First-principles data

Q: What does HSE06 on r²SCAN geometries give for a Zn atom (bonded to 5 O; 3.45 Å from the defect) at an O vacancy holding one H (charge +1; as H on metal; the missing O was bonded to 2 In and 1 Ga; nearest metals Ga at 1.7 Å, In at 2.2 Å, In at 2.3 Å, Zn at 2.7 Å and Zn at 3.5 Å) in a-In–Ga–Zn–O with cation ratio In:Ga:Zn = 4:2:3 (remark: such values missed their lab check; a learned potential made the glass; the sign means little, as η is near 1)?
A: The ⁶⁷Zn quadrupole coupling constant (C_Q) is 14.4 MHz.

Task: estimate the HSE06 + transition-state theory with r²SCAN prefactors result for V_O in a-In-Ga-Zn-O (In:Ga:Zn = 4:1:1) (remark: a learned potential made the glass; not checked against measurements).
Answer: inter-sample standard deviation of the diffusivity activation energy, charge state +2, between 100 and 400 °C 0.27 eV

Task: estimate the r²SCAN-D4/SMD//B3LYP-D4 result for the reaction H$_{2}$O + In(OH)$_{2}$(NHInF(OH)(H$_{2}$O))(H$_{2}$O) → In(OH)$_{2}$(NH$_{2}$)(H$_{2}$O) + InF(OH)$_{2}$(H$_{2}$O) in water (1 mol dm⁻³ in pure water, undissociated forms, no explicit solvent) (remark: checked against only a few measurements).
Answer: change in Gibbs energy on reaction at 25 °C 6.8 kJ mol⁻¹

Q: What does DLPNO-CCSD(T)/CBS//B3LYP-D4 plus ωB97M-V/SMD solvation give for Si-O bond cleavage in SiF$_{3}$-OB(OH)$_{2}$ (a borosilicate glass cluster model) by F⁻ in aqueous solution (3 additional explicit H₂O, etchant at 1 mol L⁻¹, associative reaction path) (remark: this method missed its lab check; no saddle was found, so a constrained structure stands in for it)?
A: The G(TS1) − G(separated reactants) for Si–F formation at 25 °C is 24.3 kJ mol⁻¹.

Q: What does r²SCAN on r²SCAN+rVV10 geometries give for reacted HfCl4 (split into Cl2Hf (on Si) and 2 × Cl (on Si)) on bare Si(100), with buckled dimers (p(2×2)) (coverage 0.85 per nm²) (remark: other products may be lower)?
A: The vacuum-level shift upon adsorption (vs. the adsorbate-free surface) is 0.26 eV.

Task: estimate the r²SCAN+rVV10 on r²SCAN geometries result for the recoil ejection of Cl from the surface of slab of Si$_{0.5}$Ge$_{0.5}$(100)-(2×1) with each dimer atom capped by a single H and HCl subsequently added at an areal density of 4.9 nm⁻² (PKA: outermost Cl with 1 Cl–Si bond to the surface, direction: outward normal, cell: 1.22 nm², temperature: 0 K) (remark: not checked against measurements).
Answer: energy to remove a neutral Cl atom to infinity without relaxation 4.53 eV

Task: estimate the DFT (PBEsol) result for a freestanding nanowire (growth direction [110], diameter 1.31 nm) of CoAl (Pm$\bar{3}$m) (wire stoichiometry Al$_{24}$Co$_{24}$, 48 atoms in the 1D unit cell, temperature 300 K, axial current flow) (remark: not checked against measurements; the k-mesh may miscount a channel).
Answer: ballistic Landauer conductance 7.14 G₀, ballistic conductance per unit cross-sectional area 0.409 ×10¹⁵ S/m², Sharvin conductance per unit area relative to the bulk value 0.937, fraction of bulk conductivity at the same constant scattering time 0.535 and percentage of ballistic conductance carried by majority-spin electrons 47 %

Q: What does ωB97M-V//ωB97X-D3(BJ) give for dissociative attachment of an electron to an isolated Os(OH) molecule yielding OH⁻ and atomic Os (remark: not checked against measurements; includes a large, rough spin-orbit shift)?
A: The 0 K thermochemical threshold energy is 1.86 eV.

Q: What does HSE06-D3//r²SCAN+rVV10 give for EtNH2 adsorbed on α-quartz SiO2(0001) with 9.7 geminal silanols per nm² (undissociated, 0.70 molecules/nm²) (remark: the same calculation in r2SCAN+rVV10 missed its lab check)?
A: The adsorption energy (negative if bound) is -0.78 eV.

Q: What does RPBE + defect scattering theory give for Si-site Mg in TiSi$_{2}$ (Fddd) (a < b < c) (remark: not checked against measurements)?
A: The Tr(Δρ$_{0}$)/(3c) (c → 0) is 13.4 μΩ cm per at.%.

Q: What does r²SCAN+rVV10 give for a freestanding (01$\bar{1}$2)-oriented α-Al$_{2}$O$_{3}$ (corundum structure, R$\bar{3}$c) film 8 cation layers thick (Miller indices based on a 4.8 × 4.8 × 13.0 Å unit cell, each surface carrying 1 extra O in peroxide form per 24 Å² cell) (remark: not checked against measurements)?
A: The specific surface energy (mean of both faces, relative to the crystal and free O2 at 0 K) is 2.9 J/m2, the energy with respect to the bulk α phase (corundum, R$\bar{3}$c) and gas-phase O$_{2}$ at 0 K is 548.1 meV per cation, the oxygen adsorption energy E$_{ads}$ per adatom in the peroxo configuration, with respect to the clean film and O$_{2}$ (exothermic if negative) is 1.066 eV, the unsigned vacuum potential jump ΔV$_{vac}$ between opposite faces is 0.01 eV and the ΔIP vs. bare film (bulk VBM reference, mean of both surfaces) is 1.47 eV.

Q: What does DFT (r2SCAN) give for P6_3mc ZnO with a substitutional F_O concentration of 8.8×10²⁰ cm⁻³ (2.08% of O sites) (periodically doped with neutral impurities, r2SCAN cell parameters from before doping, excluding SOC) (remark: not checked against measurements)?
A: The electron–dopant coupling strength (RMS matrix element × cell volume, Δk = 0.60 Å⁻¹, 1.05 eV from the CB edge) is 28 eV Å³.

Q: What does r²SCAN-D4//ωB97X-D3(BJ) give for the gas-phase dissociation ZrF4(thf) → ZrF3(thf) + F (thf: tetrahydrofuran) (remark: not checked against measurements)?
A: The 0 K bond dissociation energy is 6.75 eV.

Task: estimate the HSE06 on r²SCAN geometries result for an H atom (neighbours Ga at 1.61 Å (which has 3 O), Zn at 2.02 Å (3 O); nearest O at 2.62 and 2.65 Å) at an O vacancy holding two H (charge 0; as two H on metals; the missing O was bonded to 2 Ga and 1 Zn; nearest metals Zn at 1.8 Å, Ga at 2.0 Å, Ga at 2.2 Å, In at 3.6 Å and Zn at 3.7 Å) in amorphous InGaZnO$_{4}$ quenched at 270 K/ps (remark: such values missed their lab check, which had only other elements; a learned potential made the glass; includes a lasting rearrangement of the glass).
Answer: nuclear quadrupole coupling constant C_Q of ²H 0.075 MHz and electric field gradient asymmetry parameter 0.08

Task: estimate the r²SCAN+rVV10 result for bare Ir(100) following hydrogen adsorption, 3.4 × 10¹⁴ cm⁻² H added (surface area of 1.18 nm² per cell) (remark: from a provisional projection).
Answer: back-bond strength as mean ICOHP before modification, Ir–Ir bonds that stay intact at surface Ir bonding to 2 added H -1.62 eV and ICOHP_avg,after of retained Ir–Ir back bonds for surface Ir coordinated by 2 added H -1.44 eV

Q: What does transition-state theory on optB88-vdW//r²SCAN+rVV10 give for tetrakis(dimethylamido)hafnium adsorbed on a full inhibitor layer of butyltrihydroxysilane (bound by Si(nBu)(OH)3 + NH2* → SiC4H11O3* + NH3; 3.4 per nm²), less one molecule per cell, on amorphous Si$_{3}$N$_{4}$, surface groups: 4.3 NH$_{2}$/nm² + 4.3 NH/nm² (lateral cell area 1.16 nm², under 10 Pa of gas) (remark: not checked against measurements; one patch of a glass that a learned potential made; the reference layer relaxed to a lower form; the slab has a lower form; with estimated vibrations)?
A: The base-10 logarithm of the equilibrium fractional coverage of the intact adsorbate at 250 °C, without reactions is -0.3.